Computed values

| compound | theory | remark | result |
|---|---|---|---|
| the aqueous equilibrium [GaCl(H2O)5]²⁺ ⇌ [GaCl(OH)(H2O)4]⁺ + H⁺ | r²SCAN-D4/SMD//B3LYP-D4 with 12 explicit outer waters | the same calculation in ωB97M-V/SMD missed its lab check; the method's mean absolute error on like measurements is 2.6 log units | pKa at 25 °C 0.0 |
| step Co(CH₃CH(CH₂)NC(CH₃)NCH(CH₃)CH₃)* → Co* + CH₃CH(CH₂)NC(CH₃)NCH(CH₃)CH₃* on the Al/Co-terminated CoAl(110) surface | optB88-vdW//rev-vdW-DF2 | this method puts whole depositions too far uphill; the program warned about an electronic state | reaction energy (each species adsorbed separately) -0.32 eV |